Calculated properties

compound & symmetry & case & method & result \\
\hline
Cd3Zn2S4Se & R3m & -1.5% uniaxial strain along [11-20] & DFT (PBEsol) & calculated VBM–CBM gap 0.62 eV \\
full-Heusler NbFe$_2$Al & - & +2% biaxial strain parallel to (110) & DFT-LDA & volume 12.5 Å³/atom \\